Computed values

[GGA-PBEsol] TiFeN [P4/nmm]: c13 = 156.6 GPa, c33 = 442.7 GPa, c44 = 136.7 GPa, largest single-site spin moment (m_max) = 1.950 Bohr magnetons, VRH Poisson's ratio = 0.221, longitudinal acoustic velocity (polycrystalline average) = 7.901 km s⁻¹
[r²SCAN] CoPtCu₆ [P6̄m2], fixed CoPtNi₆ cell: c13 = 157.6 GPa, c33 = 390.4 GPa, c44 = 54.88 GPa, largest single-site spin moment (m_max) = 1.859 Bohr magnetons, VRH Poisson's ratio = 0.376, longitudinal acoustic velocity (polycrystalline average) = 5.305 km s⁻¹
[LDA] YCo2As2 [I4/mmm]: c13 = 108.4 GPa, c33 = 218.7 GPa, c44 = 81.44 GPa, largest single-site spin moment (m_max) = 0.627 Bohr magnetons, MCA energy (positive for easy-axis anisotropy) = 0.074 meV/atom, magnetocrystalline anisotropy constant K (K > 0 for an easy axis) = 0.802 MJ/m³
[r²SCAN] beta-MoGe₂: c13 = 84.74 GPa, c33 = 371.0 GPa, c44 = 156.4 GPa, VRH Poisson's ratio = 0.177, longitudinal acoustic velocity (polycrystalline average) = 6.454 km s⁻¹, isotropic aggregate V_S = 4.043 km s⁻¹
[GGA-PBEsol] Sc₂OsCu [P4/mmm]: c13 = 91.55 GPa, c33 = 158.3 GPa, c44 = 64.94 GPa, VRH Poisson's ratio = 0.300, longitudinal acoustic velocity (polycrystalline average) = 4.834 km s⁻¹, isotropic aggregate V_S = 2.585 km s⁻¹
[rev-vdW-DF2] IrTeBr [P3m1]: c13 = 20.49 GPa, c33 = 25.13 GPa, c44 = 11.78 GPa, VRH Poisson's ratio = 0.273
[r²SCAN] delta-AuSn [P63/mmc]: c13 = 61.45 GPa, c33 = 156.7 GPa, c44 = 25.41 GPa, VRH Poisson's ratio = 0.378, longitudinal acoustic velocity (polycrystalline average) = 3.194 km s⁻¹, isotropic aggregate V_S = 1.415 km s⁻¹; vs measured: Poisson's ratio = 0.3 (δ, bulk specimen, resonance)
[GGA-PBEsol] BeCdHgS₃ [P3m1]: c13 = 51.15 GPa, c33 = 140.8 GPa, c44 = 19.66 GPa, VRH Poisson's ratio = 0.363, longitudinal acoustic velocity (polycrystalline average) = 4.109 km s⁻¹, isotropic aggregate V_S = 1.906 km s⁻¹
[r²SCAN] CuAu-type NbIr: c13 = 206.7 GPa, c33 = 464.5 GPa, c44 = 137.1 GPa, VRH Poisson's ratio = 0.326, longitudinal acoustic velocity (polycrystalline average) = 5.320 km s⁻¹, isotropic aggregate V_S = 2.704 km s⁻¹
[HSE] VCoSi [R3̄m]: c13 = 145.5 GPa, c33 = 321.0 GPa, c44 = 115.5 GPa, VRH Poisson's ratio = 0.299, longitudinal acoustic velocity (polycrystalline average) = 7.517 km s⁻¹, isotropic aggregate V_S = 4.026 km s⁻¹
[r²SCAN] SrLu2HfO6 [R-3]: c13 = 61.63 GPa, c33 = 192.3 GPa, c44 = 56.40 GPa, VRH Poisson's ratio = 0.277, longitudinal acoustic velocity (polycrystalline average) = 5.196 km s⁻¹, isotropic aggregate V_S = 2.886 km s⁻¹
[r²SCAN] ScGeTaO6 [P42nm]: c13 = 147.8 GPa, c33 = 493.3 GPa, c44 = 107.2 GPa, VRH Poisson's ratio = 0.283, longitudinal acoustic velocity (polycrystalline average) = 7.563 km s⁻¹, isotropic aggregate V_S = 4.162 km s⁻¹
[LDA] Sr₂AsCl [R3̄m]: c13 = 28.26 GPa, c33 = 45.02 GPa, c44 = 27.64 GPa, VRH Poisson's ratio = 0.255, longitudinal acoustic velocity (polycrystalline average) = 4.088 km s⁻¹, isotropic aggregate V_S = 2.345 km s⁻¹
[GGA-PBEsol] CrRh₆Ru [P4/mmm]: c13 = 192.8 GPa, c33 = 460.2 GPa, c44 = 220.0 GPa, largest single-site spin moment (m_max) = 1.841 Bohr magnetons, VRH Poisson's ratio = 0.238, longitudinal acoustic velocity (polycrystalline average) = 6.602 km s⁻¹
[GGA-PBEsol] CoNi₁₂Cu₃ [P4/mmm]: c13 = 181.1 GPa, c33 = 291.7 GPa, c44 = 139.1 GPa, largest single-site spin moment (m_max) = 1.759 Bohr magnetons, VRH Poisson's ratio = 0.308, longitudinal acoustic velocity (polycrystalline average) = 6.073 km s⁻¹
[GGA-PBEsol] SrIn [R3̄m], initial structure: R3̄m: c13 = 16.21 GPa, c33 = 24.38 GPa, c44 = 23.82 GPa, VRH Poisson's ratio = 0.246, longitudinal acoustic velocity (polycrystalline average) = 2.996 km s⁻¹, isotropic aggregate V_S = 1.740 km s⁻¹
[r²SCAN] KIrO₂ [P3̄m1]: c13 = 42.27 GPa, c33 = 246.8 GPa, c44 = 25.74 GPa, VRH Poisson's ratio = 0.309, longitudinal acoustic velocity (polycrystalline average) = 4.889 km s⁻¹, isotropic aggregate V_S = 2.568 km s⁻¹
[r²SCAN] Zr₂CdAl [P4/mmm]: c13 = 75.83 GPa, c33 = 136.3 GPa, c44 = 78.05 GPa, VRH Poisson's ratio = 0.306, longitudinal acoustic velocity (polycrystalline average) = 4.866 km s⁻¹, isotropic aggregate V_S = 2.574 km s⁻¹
[GGA-PBEsol] CsScSSe [R3m]: c13 = 26.99 GPa, c33 = 101.3 GPa, c44 = 29.54 GPa, VRH Poisson's ratio = 0.247, longitudinal acoustic velocity (polycrystalline average) = 4.322 km s⁻¹, isotropic aggregate V_S = 2.506 km s⁻¹
[GGA-PBEsol] MgTiBr₆ [R3̄]: c13 = 17.01 GPa, c33 = 58.00 GPa, c44 = 20.73 GPa, VRH Poisson's ratio = 0.213, longitudinal acoustic velocity (polycrystalline average) = 3.366 km s⁻¹, isotropic aggregate V_S = 2.032 km s⁻¹
[GGA-PBEsol] Sc₂AuTl [P4/mmm]: c13 = 79.50 GPa, c33 = 104.8 GPa, c44 = 46.92 GPa, VRH Poisson's ratio = 0.343, longitudinal acoustic velocity (polycrystalline average) = 3.635 km s⁻¹, isotropic aggregate V_S = 1.777 km s⁻¹
[GGA-PBEsol] Pt₂PdNi₃ [P3m1]: c13 = 151.8 GPa, c33 = 379.2 GPa, c44 = 79.72 GPa, largest single-site spin moment (m_max) = 0.840 Bohr magnetons, VRH Poisson's ratio = 0.324, longitudinal acoustic velocity (polycrystalline average) = 5.026 km s⁻¹
[HSE] Cs₂Rb₂Mg₄Sb₃As [I4mm]: c13 = 10.77 GPa, c33 = 21.81 GPa, c44 = 8.70 GPa, VRH Poisson's ratio = 0.222, longitudinal acoustic velocity (polycrystalline average) = 3.033 km s⁻¹, isotropic aggregate V_S = 1.812 km s⁻¹
[GGA-PBEsol] MgY₂Ni₉ [R3m]: c13 = 96.47 GPa, c33 = 266.1 GPa, c44 = 64.94 GPa, largest single-site spin moment (m_max) = 0.217 Bohr magnetons, VRH Poisson's ratio = 0.308, longitudinal acoustic velocity (polycrystalline average) = 5.644 km s⁻¹